Simulation summary

Task: estimate the r2SCAN with HSE06 band edges result for Pb_Al in ordered Ga0.875Al0.125As [F-43m] (ordered phase of the alloy) (remark: such peaks were too low in GaN; this method missed its lab check on levels).
Answer: vertical emission energy for radiative hole capture by the 0 state 1.18 eV

Q: What does r2SCAN with HSE06 band edges give for Se_O in zircon-type ZrSiO4 (remark: such peaks were too low in GaN)?
A: The free-to-bound emission peak (radiative electron capture, initial q = +3) is 3.34 eV.

Q: What does r2SCAN+rVV10 with HSE06 band edges give for Pb_Zn in ordered Mg0.5Zn0.5Se [P-4m2] (ordered phase of the alloy) (remark: such peaks were too low in GaN)?
A: The free-to-bound emission peak (radiative electron capture, initial q = +1) is 1.58 eV.

Task: estimate the r2SCAN with HSE06 band edges result for Au_i in ζ-niobium pentoxide (remark: a lower state may be missing; such peaks were too low in GaN).
Answer: vertical emission energy for radiative hole capture by the +2 state 1.00 eV